{"compound": "additional rhodium atom in the amorphous Sc₂O₃ matrix", "system": "q = +3, midgap Fermi level, mean over the most stable site in each supercell", "method": "r²SCAN+rVV10 on r²SCAN geometries", "remark": "not checked against measurements; a learned potential made the glass", "E_sol (ref. bulk Rh) [eV]": 2.81, "formation energy with μ_Rh set to the energy of an isolated Rh atom [eV]": -2.98}
{"compound": "amorphous InGaZnO₄", "system": "O atom (bonded to 3 In and 1 Ga; 3.39 Å from the defect) at an O vacancy holding one H (charge -1; as H on metal; the missing O was bonded to 1 In, 1 Ga and 1 Zn; nearest metals Ga at 1.7 Å, Zn at 1.7 Å, In at 2.4 Å, Ga at 2.6 Å and In at 2.9 Å)", "method": "LAK on r²SCAN geometries", "remark": "such values missed their lab check; a learned potential made the glass; it may ionize in a larger cell; metals trap two of the electrons, and in HSE06 such forms are almost never as stable as charge +1; the sign means little, as η is near 1", "¹⁷O quadrupole coupling C_Q (eQV_zz/h) [MHz]": -2.09}